{"formula": "orthorhombic MgSiN2", "sg": "Pna21", "xc": "r²SCAN+rVV10", "cell volume per atom [Å3/atom]": 10.5}
{"formula": "BaSrBiSbO6", "sg": "#146", "xc": "DFT-HSE06", "theoretical band gap [eV]": 3.09}
{"formula": "chalcopyrite zinc tin arsenide", "sg": "#122", "xc": "AMSET without the carriers' screening of phonons (r²SCAN's bands fitted to HSE06's, with spin-orbit coupling)", "hole mobility at 600 K (AMSET) [cm²/(V s)]": 149, "AMSET power factor S²σ at optimal hole doping at 600 K [μW/(cm K²)]": 42.7, "Seebeck coefficient calculated with AMSET at 600 K and a hole concentration of 10¹⁹ cm⁻³ [uV/K]": 353, "maximum p-type thermoelectric figure of merit at 600 K (assumed κ_L)": 1.17, "second-best-axis μ_p at 600 K computed with AMSET [cm²/(V s)]": 146, "Fröhlich scattering rate for holes in the pristine material at 600 K [per ps]": 23.2}
{"formula": "GaS2", "sg": "#2", "xc": "r²SCAN+D4", "B_0 [GPa]": 24}
{"formula": "Mo2GaC MAX phase", "sg": "P63/mmc", "case": "(10-11) surface", "xc": "DFT-r2SCAN", "surface energy [J/m²]": 1.95}
{"formula": "Sm3TiSb5", "sg": "#193", "case": "(11-20) face", "xc": "DFT-PBEsol", "WF [eV]": 3.64}
{"formula": "c-boron arsenide", "case": "bands: hse06, direction: fastest, kelvin: 300, field: 100, length: 50", "xc": "ensemble Monte Carlo (on r²SCAN's valleys corrected by HSE06)", "remark": "with couplings borrowed from higher states", "electron drift mobility in the field direction from Monte Carlo simulation [cm²/(V s)]": 1000}
{"formula": "SrCa4(PO4)3F", "sg": "#173", "case": "(0001) face", "xc": "DFT-r2SCAN", "remark": "may be polar", "surface energy [J/m²]": 1.47}
{"formula": "Ba3CdTa2O9", "sg": "P-3m1", "xc": "DFT-r2SCAN", "lattice thermal conductivity along the a axis at room temperature from the Boltzmann transport equation with r2SCAN [W/m·K]": 2.65, "lattice thermal conductivity along the b axis at room temperature (BTE, r2SCAN) [W/m·K]": 2.65, "lattice thermal conductivity along [001] at room temperature obtained by solving the BTE with r2SCAN force constants [W/m·K]": 1.77, "phonon mean-free-path at a normalised accumulated thermal conductivity of 0.5 at room temperature (Peierls–Boltzmann equation, r²SCAN) [nm]": 2.5, "isotope-pure κ_ph at room temperature, averaged over directions (BTE, r2SCAN) [W/m·K]": 2.36, "four-phonon contribution to the total scattering rate of heat-carrying phonons at room temperature (BTE, r2SCAN) [%]": 21.0}
{"formula": "Ti2W2C3", "sg": "R-3m", "xc": "DFT-r2SCAN", "D_calc [g/cm³]": 10.72, "energy relative to competing phases [meV/atom]": 15, "cohesive energy of the solid [eV atom⁻¹]": 7.50, "density of states at the Fermi level [per eV per atom]": 0.37}
{"formula": "Sc2Co", "sg": "#140", "xc": "DFT-r2SCAN", "transport spin polarization (negative if minority spins dominate) [%]": 0.00, "lowest Drude plasma frequency in any crystal direction [eV]": 1.55, "max. eigenvalue of the ω_p tensor [eV]": 2.65, "ρλ product [10⁻¹⁶ Ω m²]": 19.6, "minimum ρλ over the transport axes [10⁻¹⁶ Ω m²]": 15.3, "worst-axis ρλ product [10⁻¹⁶ Ω m²]": 45.8}
{"formula": "NaSrLaF6", "sg": "#143", "case": "(10-11) face", "xc": "DFT-r2SCAN", "surface energy [J/m²]": 0.66}
{"formula": "Ba4Ti3O10", "sg": "#42", "xc": "DFT-r2SCAN", "formation enthalpy [eV atom⁻¹]": -3.37}
{"formula": "A15 trimolybdenum silicide", "sg": "#223", "case": "(211) face", "xc": "DFT-r2SCAN", "surface energy [J/m²]": 2.82}
{"formula": "Cd5SeS4", "sg": "Cmc21", "xc": "DFT-HSE06", "theoretical band gap [eV]": 2.04}
{"formula": "CuIn2AsTe2", "sg": "#119", "xc": "r²SCAN+rVV10", "lattice thermal conductivity along the a axis at room temperature from the Boltzmann transport equation with r2SCAN [W/m·K]": 9.74, "lattice thermal conductivity along the b axis at room temperature (BTE, r2SCAN) [W/m·K]": 9.74, "lattice thermal conductivity along [001] at room temperature obtained by solving the BTE with r2SCAN force constants [W/m·K]": 6.48, "phonon mean-free-path at a normalised accumulated thermal conductivity of 0.5 at room temperature (Peierls–Boltzmann equation, r²SCAN) [nm]": 130.8, "isotope-pure κ_ph at room temperature, averaged over directions (BTE, r2SCAN) [W/m·K]": 8.73, "four-phonon contribution to the total scattering rate of heat-carrying phonons at room temperature (BTE, r2SCAN) [%]": 18.3}